DFT results

The reaction C4H10O3P* + H2O → BuPO3H2 + OH* at a full inhibitor layer of butylphosphonic acid (bound by BuPO3H2 + OH* → PC4H10O3* + H2O; 3.3 per nm²) on amorphous HfO₂ surface with an OH density of 6.7 nm⁻² (1.19 nm² of surface per supercell) was studied in r2SCAN+rVV10 (remark: one patch of a glass that a learned potential made), where its bond distance of the new O-Hf bond in the final state equals 1.97 angstrom. The ligand transfer F* + Hhfac → hfac* + HF, which hands hfac to a top Hf atom (originally bonded to 6 F) on non-crystalline HfF₄ (periodic surface cell, 1.39 nm² in area) was studied in r2SCAN+rVV10 (remark: one site of one small amorphous model; the product has a lower form), where its length of the O–Hf bond formed in the reaction, in the product geometry equals 1.94 angstrom.